vdW-DF2 predicts that As incorporated on the S sublattice (next to 3 Ta) in NbTaS2Se2 (P3m1) (1 out of 8) (remark: doubtful: it includes the strain energy of another functional's geometry) has an energy of substitution of 2.20 eV.
MACE-MPA-0 (machine-learned potential) predicts that In incorporated on the Si sublattice (site 2 of 2) in YPS (P21/m) (1 out of 8) has an energy of substitution of 6.36 eV.
GGA-PBEsol gives Ga incorporated on the Si sublattice (site 2 of 2) in WSiC2 (P3m1) (1 out of 8) (remark: doubtful: it includes the strain energy of another functional's geometry) an energy of substitution of 1.57 eV.
LAK gives C substituting for N (next to 3 Mo and 3 Nb) in Nb2MoN3 (P-6m2) (1 in 12) (remark: doubtful: it includes the strain energy of another functional's geometry) an energy of substitution of 0.32 eV.
PET-OMat-S (machine-learned potential) gives Pb incorporated on the Ti sublattice in cubic titanium(II) hydride (1 out of 8) an energy of substitution of 4.22 eV.
GGA-PBE gives N incorporated on the P sublattice (next to 2 Al and 2 Ga) in InGa2AlP4 (P-4m2) (1 out of 16) an energy of substitution of 0.67 eV.
LDA predicts that Sr incorporated on the K sublattice in KMgP (P4/nmm) (1 out of 8) (remark: doubtful: it includes the strain energy of another functional's geometry) has an energy of substitution of 0.43 eV.
r²SCAN predicts that Hg incorporated on the Pt sublattice in PtAsCu6 (Fm-3m) (1 out of 4) (remark: doubtful) has an energy of substitution of 1.52 eV.
PBEsol+D3 gives Br incorporated on the Se sublattice (site 4 of 4) in SnSSe (Cm) (1 out of 8) (remark: doubtful: it includes the strain energy of another functional's geometry) an energy of substitution of -0.65 eV.
GGA-PBE gives Se incorporated on the Te sublattice in iron(III) tellurate (P42/mnm) (1 out of 4) (remark: not the ground state) an energy of substitution of 1.80 eV.
GGA-PBEsol gives Ta incorporated on the Ir sublattice in iridium(IV) oxide (P42/mnm) (1 out of 8) an energy of substitution of -5.87 eV.
PET-MAD-S 1.6+D3(BJ) (machine-learned potential) gives Zn substituting for Ga (next to 2 As and 2 P) in Ga4P3As (Amm2) (1 in 16) an energy of substitution of 0.56 eV.
GGA-PBE gives Zn incorporated on the Ni sublattice in PdNi2 (I4/mmm) (1 out of 18) an energy of substitution of -0.78 eV.
rev-vdW-DF2 predicts that In incorporated on the Al sublattice (site 1 of 4) in Mo3Al8 (C2/m) (1 out of 24) (remark: doubtful: it includes the strain energy of another functional's geometry) has an energy of substitution of 1.28 eV.
revPBE+D3(BJ) gives Ga incorporated on the Cd sublattice (site 2 of 2) in CdZn2O3 (P3m1) (1 out of 6) (remark: doubtful: it includes the strain energy of another functional's geometry) an energy of substitution of -2.35 eV.
MACE-MPA-0 (machine-learned potential) gives Nb substituting for Zr in rock-salt ZrN (Fm-3m) (1 in 16) an energy of substitution of 1.48 eV.
PET-OMat-S (machine-learned potential) gives Ge incorporated on the Al sublattice in wurtzite aluminium arsenide (1 out of 24) an energy of substitution of 1.36 eV.
GGA-PBEsol predicts that C incorporated on the N sublattice in GaAlNAs (P3m1) (1 out of 9) has an energy of substitution of 1.29 eV.
PET-OMat-S (machine-learned potential) predicts that W incorporated on the Re sublattice (12-fold site) in Re3N (Amm2) (doped at 1 in 24, biaxially strained by +3% in the (11-20) plane) has an energy of substitution of 0.28 eV.
GGA-PBEsol gives Hg incorporated on the Al sublattice in zinc aluminate (I41/amd) (1 out of 8) (remark: doubtful) an energy of substitution of 9.33 eV.
PET-OMat-S (machine-learned potential) predicts that Cl incorporated on the S sublattice (next to 3 Cd and 1 Mg) in MgCd2S2Se (Cm) (1 in every 8, with -2.4% equibiaxial strain parallel to (11-20) in the ordered crystal's frame) has an energy of substitution of 0.11 eV.
r²SCAN gives Au incorporated on the Pd sublattice in PtPdSi2 (P21/m) (1 in every 8, with -3% equibiaxial strain parallel to (010) in the ordered crystal's frame) (remark: doubtful: it includes the strain energy of another functional's geometry) an energy of substitution of 1.80 eV.
LDA predicts that Ge incorporated on the Si sublattice in ThCr2Si2-type YIr2Si2 (1 out of 10) has an energy of substitution of 0.82 eV.
PET-OMat-S (machine-learned potential) gives As substituting for Se (next to 1 Nb and 2 W) in NbWSe4 (Pmma) (1 in 16) (remark: doubtful: it includes the strain energy of another functional's geometry) an energy of substitution of 1.61 eV.
r²SCAN predicts that Pb incorporated on the Na sublattice in sodium ferrite (C2/m) (1 out of 8) (remark: doubtful: it includes the strain energy of another functional's geometry) has an energy of substitution of 2.92 eV.
GGA-PBEsol predicts that Al incorporated on the B sublattice in AlB2-type hafnium diboride (P6/mmm) (doped at 1 in 16, biaxially strained by +1.6% in the (0001) plane) has an energy of substitution of 3.69 eV.
PET-OMAD-S (machine-learned potential) gives Zr substituting for Hf (site 1 of 2) in Hf3Si3P8 (Imm2) (1 in 6) an energy of substitution of -0.01 eV.
SevenNet-0 (machine-learned potential) gives C at a substitutional site (site 4 of 4) in elemental silicon (P-1) (1 out of 32) an energy of substitution of 1.31 eV.
GGA-PBE gives Mg incorporated on the Ga sublattice in GaBP2 (P3m1) (1 out of 9) (remark: doubtful: it includes the strain energy of another functional's geometry) an energy of substitution of 0.74 eV.
SevenNet-l3i5 (machine-learned potential) predicts that O substituting for N (site 2 of 4) in Ti8N5 (P-4m2) (1 in 10) has an energy of substitution of -0.94 eV.
RPBE predicts that P incorporated on the O sublattice (next to 1 Ti and 2 Zr) in ordered Zr0.5Ti0.5O2 (Pmc21) (1 out of 16) (remark: doubtful: it includes the strain energy of another functional's geometry) has an energy of substitution of 6.11 eV.
GGA-PBEsol gives Cd substituting for Na in Na2CaOF2 (P4/mmm) (1 in 8) (remark: doubtful: it includes the strain energy of another functional's geometry) an energy of substitution of 2.42 eV.